First-principles data

4H-SiC (P63mc), C on Si's site next to F on C's site, 4H polytype, charge +2, Cs symmetry by r2SCAN -> mean C–C distance (defect C to 3 neighbours) 1.570 Å, ⟨d(F–Si)⟩ over 2 Si neighbors of the defect F 1.900 Å, net μ_spin 1 μB